Simulation summary

[PBE] HfSiC2 [P3m1], sheared by +0.75% between the [1-100] and [0001] axes: lowest zone-center optical phonon frequency (negative if imaginary) = 29.30 1/cm
[PET-OMat-S (machine-learned potential)] IrNi4Si10 [Immm]: lowest zone-center optical phonon frequency (negative if imaginary) = 70.34 1/cm
[PET-OMat-S (machine-learned potential)] TaO2, sheet: lowest zone-center optical phonon frequency (negative if imaginary) = 321.1 1/cm
[PW91] wurtzite Si0.5Ge0.5: lowest zone-center optical phonon frequency (negative if imaginary) = 70.68 1/cm
[r2SCAN] TiGe [P63/mmc], on the lattice of SnGe: lowest zone-center optical phonon frequency (negative if imaginary) = 96.06 1/cm
[SevenNet-0 (machine-learned potential)] W2VSi6 [Fmmm]: lowest zone-center optical phonon frequency (negative if imaginary) = 81.40 1/cm
[r2SCAN] ordered Zn0.5Cd0.5Te [P-4m2], +1.2% biaxial strain parallel to (001): lowest zone-center optical phonon frequency (negative if imaginary) = 46.23 1/cm
[LDA+U] ordered Ge0.5Si0.5O2 [Cmmm]: lowest zone-center optical phonon frequency (negative if imaginary) = 180.8 1/cm
[PET-OMAD-S+D3(BJ) (machine-learned potential)] BiBr [C2/m]: lowest zone-center optical phonon frequency (negative if imaginary) = 25.30 1/cm
[SevenNet-l3i5 (machine-learned potential)] CoNiF4 [P21/c]: lowest zone-center optical phonon frequency (negative if imaginary) = 73.22 1/cm
[PBE+D3(BJ)] HgCuBr2 [P-4m2]: lowest zone-center optical phonon frequency (negative if imaginary) = -74.19 1/cm
[PBEsol] Fe3Ga [Pm-3m], on the lattice of Fe3Si: lowest zone-center optical phonon frequency (negative if imaginary) = 214.0 1/cm
[SevenNet-l3i5 (machine-learned potential)] Ba3Si2 [P43212]: lowest zone-center optical phonon frequency (negative if imaginary) = 29.78 1/cm
[PET-OMat-S (machine-learned potential)] La2FeMnO6 [Fm-3m]: lowest zone-center optical phonon frequency (negative if imaginary) = -208.2 1/cm
[PET-MAD-S 1.6+D3(BJ) (machine-learned potential)] NaSbF4 [R-3m]: lowest zone-center optical phonon frequency (negative if imaginary) = -130.2 1/cm
[PET-MAD-S 1.6 (machine-learned potential)] PbSnSTe [C2/m]: lowest zone-center optical phonon frequency (negative if imaginary) = -31.68 1/cm
[PET-OMat-S (machine-learned potential)] NiZn4 [I4/mmm]: lowest zone-center optical phonon frequency (negative if imaginary) = 72.76 1/cm
[PET-OMAD-S (machine-learned potential)] Sc3InAl2N6 [P3m1], 2 GPa: lowest zone-center optical phonon frequency (negative if imaginary) = 91.75 1/cm
[PW91] CoAgZn2 [P4/mmm]: lowest zone-center optical phonon frequency (negative if imaginary) = 91.08 1/cm
[PBE] GaAlNP [R3m]: lowest zone-center optical phonon frequency (negative if imaginary) = 116.3 1/cm
[MACE-MPA-0 (machine-learned potential)] Na3CuBr4 [P-43m]: lowest zone-center optical phonon frequency (negative if imaginary) = 29.20 1/cm
[PBE] ordered SnZr0.5Ti0.5O3 [Pmm2]: lowest zone-center optical phonon frequency (negative if imaginary) = -38.93 1/cm
[PBE+D3(BJ)] PAsO4 [Pnma], ε_biax = -2.4% in the (001) plane, all other strains zero: lowest zone-center optical phonon frequency (negative if imaginary) = 34.04 1/cm
[PET-OMat-S (machine-learned potential)] Sr2HfMnO6 [I4/m]: lowest zone-center optical phonon frequency (negative if imaginary) = 28.90 1/cm